* wurtzite-type GaN with strontium substituted on 8.33% and zirconium on 8.33% of the cation sites, σ = 0, single SQS configuration, Ga40Sr4Zr4N48: HSE06 hybrid DFT (remark: not checked against measurements) static dielectric constant perpendicular to c at fixed strain 10.61, ε∥(0) for E ∥ c at fixed strain 12.57
* wurtzite-type Al0.67Sc0.33N with calcium substituted on 8.33% and titanium on 8.33% of the cation sites, σ = 0, single SQS configuration, Al24Sc16Ti4Ca4N48: DFT (PBEsol) static dielectric constant perpendicular to c at fixed strain 11.15, ε∥(0) for E ∥ c at fixed strain 17.05